Computed values

| crystal | case | method | remark | result |
|---|---|---|---|---|
| polar o-phase of Hf₀.₅Zr₀.₅O₂ (Pca2₁) | (011) film at +2% biaxial strain, one quasi-random Hf16Zr16O64 cell, single domain, axis 1 the long one and 3 along the polarization as counted from fluorite | r2SCAN+rVV10 | not checked against measurements | piezoelectric modulus e33 -1.75 C/m²; piezoelectric modulus e31 -2.86 C/m²; piezoelectric modulus e32 -2.06 C/m²; piezoelectric modulus e15 -0.53 C/m²; piezoelectric modulus e24 0.60 C/m² |
| polar Pca2₁ Hf₀.₅Zr₀.₅O₂ containing Gd on 12.5% of cation sites together with compensating O-site vacancies on 3.12% of O sites | (111) film at -2% biaxial strain, one quasi-random Hf14Zr14Gd4O62 cell, single domain, axis 1 the long one and 3 along the polarization as counted from fluorite | r2SCAN+rVV10 | not checked against measurements | piezoelectric modulus e33 -1.19 C/m²; piezoelectric modulus e31 -0.43 C/m²; piezoelectric modulus e32 -1.17 C/m²; piezoelectric modulus e15 0.13 C/m²; piezoelectric modulus e24 0.69 C/m² |
| wurtzite-structure Al₀.₆₇Sc₀.₃₃N with 6.25% anion-site occupancy by oxygen and 2.08% charge-compensating metal-site vacancies | stress-free, one quasi-random Al31Sc16N45O3 cell, single domain | PBEsol | not checked against measurements | piezoelectric modulus e33 2.51 C/m²; piezoelectric modulus e31 -0.69 C/m²; piezoelectric modulus e15 -0.25 C/m²; piezoelectric stress constant e31,f of a clamped thin film -2.39 C/m² |
| polar orthorhombic (Pca21) Hf0.5Zr0.5O2 with Sm on 18.8% of the cation sites and compensating vacancies on 4.69% of the O sites | stress-free, one quasi-random Hf13Zr13Sm6O61 cell, single domain, axis 1 the long one and 3 along the polarization as counted from fluorite | HSE06 | not checked against measurements; the polar phase is strongly distorted; a more distorted form of the stress-free polar phase is lower | piezoelectric modulus e33 -0.53 C/m²; piezoelectric modulus e31 -0.26 C/m²; piezoelectric modulus e32 -0.47 C/m²; piezoelectric modulus e15 -0.03 C/m²; piezoelectric modulus e24 0.58 C/m² |
| wurtzite-type AlN with boron substituted on 4.17% and lutetium on 4.17% of the cation sites | stress-free, one quasi-random Al44B2Lu2N48 cell, single domain | PBEsol | not checked against measurements | piezoelectric modulus e33 1.60 C/m²; piezoelectric modulus e31 -0.62 C/m²; piezoelectric modulus e15 -0.33 C/m²; piezoelectric stress constant e31,f of a clamped thin film -1.15 C/m² |
| wurtzite-type GaN with magnesium substituted on 16.7% and silicon on 16.7% of the cation sites | (0001) film at -2% biaxial strain, one quasi-random Ga32Mg8Si8N48 cell, single domain | LDA | not checked against measurements | piezoelectric modulus e33 0.70 C/m²; piezoelectric modulus e31 -0.66 C/m²; piezoelectric modulus e15 -0.45 C/m²; piezoelectric stress constant e31,f of a clamped thin film -0.85 C/m² |
| polar o-phase of ZrO₂ (Pca2₁) | (001) film at +2% biaxial strain, single domain, axis 1 the long one and 3 along the polarization as counted from fluorite | r2SCAN | not checked against measurements | piezoelectric modulus e33 -2.16 C/m²; piezoelectric modulus e31 -3.41 C/m²; piezoelectric modulus e32 -2.26 C/m²; piezoelectric modulus e15 -0.63 C/m²; piezoelectric modulus e24 0.55 C/m² |
| wurtzite AlN with Y on 33.3% of the cation sites | (0001) film at -1% biaxial strain, one quasi-random Al32Y16N48 cell, single domain | r2SCAN+rVV10 | not checked against measurements | piezoelectric modulus e33 1.91 C/m²; piezoelectric modulus e31 -0.88 C/m²; piezoelectric modulus e15 -0.53 C/m²; piezoelectric stress constant e31,f of a clamped thin film -1.89 C/m² |
| wurtzite Al0.75Sc0.25N with Si on 6.25% of the cation sites and compensating vacancies on 2.08% of the cation sites | (0001) film at +3% biaxial strain, one quasi-random Al32Sc12Si3N48 cell, single domain | r2SCAN+rVV10 | not checked against measurements; functionals disagree widely | piezoelectric modulus e33 3.34 C/m² |
| polar orthorhombic Hf₀.₅Zr₀.₅O₂ (space group Pca2_1) with 6.25% of the cations replaced by Al and 3.12% by W | stress-free, one quasi-random Zr15Hf14Al2WO64 cell, single domain, axis 1 the long one and 3 along the polarization as counted from fluorite | HSE06 | not checked against measurements | piezoelectric modulus e33 -2.04 C/m²; piezoelectric modulus e31 -3.23 C/m²; piezoelectric modulus e32 -1.87 C/m²; piezoelectric modulus e15 -0.61 C/m²; piezoelectric modulus e24 0.63 C/m² |
| wurtzite ZnO with Ga on 8.33% of the cation sites and compensating vacancies on 4.17% of the cation sites | stress-free, one quasi-random Zn42Ga4O48 cell, single domain | LDA | not checked against measurements | piezoelectric modulus e33 1.30 C/m²; piezoelectric modulus e31 -0.66 C/m²; piezoelectric modulus e15 -0.50 C/m²; piezoelectric stress constant e31,f of a clamped thin film -1.32 C/m² |
| wurtzite GaN doped with Zr (6.25% of cation sites), charge-compensated by cation vacancies (2.08% of cation sites) | stress-free, one quasi-random Ga44Zr3N48 cell, single domain | r2SCAN | not checked against measurements | piezoelectric modulus e33 0.86 C/m²; piezoelectric modulus e31 -0.37 C/m²; piezoelectric modulus e15 -0.29 C/m²; piezoelectric stress constant e31,f of a clamped thin film -0.61 C/m² |
| wurtzite AlN | (0001) film at +2% biaxial strain, single domain | r2SCAN | not checked against measurements | piezoelectric modulus e33 1.85 C/m²; piezoelectric modulus e31 -0.47 C/m²; piezoelectric modulus e15 -0.17 C/m²; piezoelectric stress constant e31,f of a clamped thin film -1.05 C/m² |
| polar orthorhombic ZrO₂ (space group Pca2_1) with 3.12% of the cations replaced by Ba and 6.25% by Nb | stress-free, one quasi-random Zr29Nb2BaO64 cell, single domain, axis 1 the long one and 3 along the polarization as counted from fluorite | PBEsol | not checked against measurements | piezoelectric modulus e33 -1.69 C/m²; piezoelectric modulus e31 -2.00 C/m²; piezoelectric modulus e32 -1.91 C/m²; piezoelectric modulus e15 -0.24 C/m²; piezoelectric modulus e24 0.90 C/m² |
| wurtzite AlN doped with 33.3% Sb on the cation sites | stress-free, one quasi-random Al32Sb16N48 cell, single domain | PBEsol | not checked against measurements; the gap is narrow, which makes responses unsure; functionals disagree widely | piezoelectric modulus e33 1.18 C/m² |
| wurtzite-type AlN with magnesium substituted on 8.33% and tantalum on 4.17% of the cation sites | stress-free, one quasi-random Al42Mg4Ta2N48 cell, single domain | PBEsol | not checked against measurements | piezoelectric modulus e33 1.78 C/m²; piezoelectric modulus e31 -0.63 C/m²; piezoelectric modulus e15 -0.32 C/m²; piezoelectric stress constant e31,f of a clamped thin film -1.30 C/m² |
| polar Pca2₁ Hf₀.₅Zr₀.₅O₂ containing Sr on 3.12% of cation sites together with compensating O-site vacancies on 1.56% of O sites | (001) film at 0% biaxial strain, one quasi-random Zr16Hf15SrO63 cell, single domain, axis 1 the long one and 3 along the polarization as counted from fluorite | LDA | not checked against measurements | piezoelectric modulus e33 -1.60 C/m²; piezoelectric modulus e31 -1.04 C/m²; piezoelectric modulus e32 -1.61 C/m²; piezoelectric modulus e15 -0.15 C/m²; piezoelectric modulus e24 0.67 C/m² |
| polar orthorhombic (Pca21) Hf0.5Zr0.5O2 with Gd on 6.25% of the cation sites and F on 3.12% of the anion sites | stress-free, one quasi-random Hf15Zr15Gd2O62F2 cell, single domain, axis 1 the long one and 3 along the polarization as counted from fluorite | HSE06 | not checked against measurements | piezoelectric modulus e33 -1.32 C/m²; piezoelectric modulus e31 -1.88 C/m²; piezoelectric modulus e32 -1.55 C/m²; piezoelectric modulus e15 -0.32 C/m²; piezoelectric modulus e24 0.58 C/m² |
| polar orthorhombic (Pca21) Hf0.5Zr0.5O2 with La on 6.25% of the cation sites and Ta on 6.25% of the cation sites | (001) film at 0% biaxial strain, one quasi-random Hf14Zr14La2Ta2O64 cell, single domain, axis 1 the long one and 3 along the polarization as counted from fluorite | LDA | not checked against measurements | piezoelectric modulus e33 -1.75 C/m²; piezoelectric modulus e31 -1.37 C/m²; piezoelectric modulus e32 -1.44 C/m²; piezoelectric modulus e15 -0.16 C/m²; piezoelectric modulus e24 0.80 C/m² |
| ZrO₂ (polar orthorhombic, Pca2_1) co-doped with La on 12.5% and Ce on 6.25% of cation sites, with charge-compensating vacancies on 3.12% of the O sublattice | stress-free, one quasi-random Zr26La4Ce2O62 cell, single domain, axis 1 the long one and 3 along the polarization as counted from fluorite | r2SCAN+rVV10 | not checked against measurements; the polar phase is strongly distorted | piezoelectric modulus e33 -0.69 C/m²; piezoelectric modulus e31 -0.41 C/m²; piezoelectric modulus e32 -0.72 C/m²; piezoelectric modulus e15 0.20 C/m²; piezoelectric modulus e24 0.57 C/m² |
| wurtzite-type AlN with boron substituted on 4.17% and yttrium on 4.17% of the cation sites | stress-free, one quasi-random Al44B2Y2N48 cell, single domain | r2SCAN | not checked against measurements | piezoelectric modulus e33 1.50 C/m²; piezoelectric modulus e31 -0.56 C/m²; piezoelectric modulus e15 -0.30 C/m²; piezoelectric stress constant e31,f of a clamped thin film -1.03 C/m² |
| polar Pca2₁ ZrO₂ containing Sr on 6.25% of cation sites together with compensating O-site vacancies on 3.12% of O sites | (001) film at -2% biaxial strain, one quasi-random Zr30Sr2O62 cell, single domain, axis 1 the long one and 3 along the polarization as counted from fluorite | r2SCAN+rVV10 | not checked against measurements; functionals disagree widely | piezoelectric modulus e33 -1.14 C/m² |
| wurtzite AlN doped with 8.33% La on the cation sites | (0001) film at +2% biaxial strain, one quasi-random Al44La4N48 cell, single domain | r2SCAN | not checked against measurements | piezoelectric modulus e33 1.86 C/m²; piezoelectric modulus e31 -0.45 C/m²; piezoelectric modulus e15 -0.28 C/m²; piezoelectric stress constant e31,f of a clamped thin film -1.10 C/m² |
| wurtzite Al₀.₇₅Sc₀.₂₅N doped with 8.33% B on the cation sites | (0001) film at 0% biaxial strain, one quasi-random Al32Sc12B4N48 cell, single domain | PBEsol | not checked against measurements | piezoelectric modulus e33 2.38 C/m²; piezoelectric modulus e31 -0.59 C/m²; piezoelectric modulus e15 -0.27 C/m²; piezoelectric stress constant e31,f of a clamped thin film -1.88 C/m² |